Calculations on Gd₃WO₉B (P6₃, hexagonal) with r²SCAN shifted to the HSE06 gap yield a refractive index perpendicular to the c axis at 589 nm of 2.07 and a n (E ∥ c, λ = 589 nm) of 2.11.
Calculations on Bi₃SbS₆ (Cmc2₁, orthorhombic) with r²SCAN+rVV10 shifted to the HSE06 gap yield a na(589 nm) of 4.07, a refractive index along the b axis at 589 nm of 4.39 and a n (E ∥ c, λ = 589 nm) of 4.93.